Simulation summary

formula	symmetry	case	method	result
CsCl-type iron monosilicide	-	hafnium incorporated on the iron sublattice, substituted fraction x = 1/16	r2SCAN	unit cell dimension a 2.773 Å; avg. dopant–NN distance (8 neighbors) 2.545 Å; atomic volume change ΔΩ/Ω0 5.187 %
CaLaRu2Sn2	P4mm	-	r2SCAN	unit cell dimension a 4.594 Å; lattice parameter c 6.979 Å
Mg2Ga	P-62c	Sn substituting for Mg (13-fold site), 2.78% Sn	PBEsol	unit cell dimension a 7.801 Å; lattice parameter c 6.761 Å; avg. dopant–NN distance (13 neighbors) 3.152 Å; atomic volume change ΔΩ/Ω0 0.255 %
orthorhombic Sc3GeS2	No. 71	-	r2SCAN	unit cell dimension a 3.758 Å; unit-cell parameter b 5.318 Å; lattice parameter c 11.32 Å; volumetric mass density 3.989 g cm⁻³; mean nearest-neighbour distance 2.659 Å; shortest interatomic contact 2.659 Å
triclinic Ge5Si5C2	No. 1	gallium incorporated on the silicon sublattice (site 5 of 5), substituted fraction x = 1/10	r2SCAN	unit cell dimension a 3.615 Å; unit-cell parameter b 6.484 Å; lattice parameter c 9.733 Å; avg. dopant–NN distance (3 neighbors) 2.185 Å; atomic volume change ΔΩ/Ω0 0.324 %
akimotoite (magnesium metasilicate)	No. 148	antimony incorporated on the magnesium sublattice, substituted fraction x = 1/14	HSE06	unit cell dimension a 4.760 Å; lattice parameter c 13.74 Å; avg. dopant–NN distance (6 neighbors) 2.437 Å; atomic volume change ΔΩ/Ω0 2.860 %
hexagonal Sr2NiCuSb2	No. 187	cobalt incorporated on the nickel sublattice, substituted fraction x = 1/4	r2SCAN	unit cell dimension a 4.432 Å; lattice parameter c 9.106 Å; avg. dopant–NN distance (3 neighbors) 2.568 Å; atomic volume change ΔΩ/Ω0 0.253 %
hexagonal Sc2Mn3Ge	No. 194	-	PBEsol	unit cell dimension a 4.893 Å; lattice parameter c 8.093 Å; volumetric mass density 6.479 g cm⁻³; mean nearest-neighbour distance 2.509 Å; shortest interatomic contact 2.270 Å
trigonal Nb5MoC3N3	No. 156	-	r2SCAN	unit cell dimension a 3.002 Å; lattice parameter c 16.53 Å
Sr2Ni3	-	(110) film, about 9 Å thick	PBEsol	unit cell dimension a 5.675 Å; unit-cell parameter b 7.655 Å; mean nearest-neighbour distance 2.533 Å; thickness between the outermost atoms 8.421 Å
Ta2NbN3	Amm2	O substituting for N (next to 6 Ta), 6.67% O	r2SCAN	unit cell dimension a 2.891 Å; unit-cell parameter b 2.944 Å; lattice parameter c 15.29 Å; avg. dopant–NN distance (6 neighbors) 2.258 Å; atomic volume change ΔΩ/Ω0 0.138 %
corundum-type Ti2O3	R-3c	Au substituting for Ti, 25% Au	r2SCAN	unit cell dimension a 5.195 Å; lattice parameter c 14.16 Å; avg. dopant–NN distance (6 neighbors) 2.480 Å; atomic volume change ΔΩ/Ω0 6.990 %
monoclinic ZrTiGe4O12	No. 5	-	r2SCAN	unit cell dimension a 10.13 Å; unit-cell parameter b 9.107 Å; lattice parameter c 5.617 Å
orthorhombic SnGe2Si4	No. 44	-	r2SCAN	unit cell dimension a 4.000 Å; unit-cell parameter b 4.005 Å; lattice parameter c 39.76 Å
monoclinic beryllium diphosphide	No. 15	magnesium incorporated on the phosphorus sublattice (site 2 of 5), substituted fraction x = 1/32	r2SCAN	unit cell dimension a 10.10 Å; unit-cell parameter b 10.12 Å; lattice parameter c 7.976 Å; avg. dopant–NN distance (4 neighbors) 2.543 Å; atomic volume change ΔΩ/Ω0 1.652 %
orthorhombic CuAlSTe	No. 24	arsenic incorporated on the sulfur sublattice, substituted fraction x = 1/8	r2SCAN	unit cell dimension a 5.655 Å; unit-cell parameter b 5.702 Å; lattice parameter c 11.32 Å; avg. dopant–NN distance (4 neighbors) 2.388 Å; atomic volume change ΔΩ/Ω0 0.898 %